[VASP (PBEsol with hybrid band edges)] GaSb with 33% AlSb, doped with 10^16.6 cm⁻³ Ge, grown at 700 °C with anion share 0.5: log₁₀(p/cm⁻³) = 16.84, log₁₀(solubility/cm⁻³) = 20.26, μ − μ_sat = -1.04 eV
[our DFT code (r2SCAN)] GaSb with Zn impurities at 10^18.87 cm⁻³, grown at 400 °C under conditions corresponding to 0.6 on a scale from anion-poor (0) to anion-rich (1): log₁₀(p/cm⁻³) = 18.87, log₁₀(solubility/cm⁻³) = 20.58, μ − μ_sat = -0.691 eV